Computed values

Calculations on ordered Ge0.5Si0.5S2 (I-4, No. 82) (+3% uniaxial strain along [001], other dimensions held) with GW (G₀W₀@PBE) yield a calculated min. direct gap of 3.951 eV.
Calculations on LaBN2 (P-1, No. 2) with HSE06@PBE yield a calculated min. direct gap of 3.723 eV.
Calculations on gallium(III) antimonide-I with hybrid DFT (HSE06) yield a calculated min. direct gap of 0.262 eV. In the lab, it shows a band gap of 0.7 eV (cubic, 300 K).
Calculations on ordered Nb2Sb0.5As0.5Bi (Pc, No. 7) with DFT (PBEsol) (remark: doubtful: the gap is so narrow that the bands may be crossed or inverted) yield a calculated min. direct gap of 0.017 eV.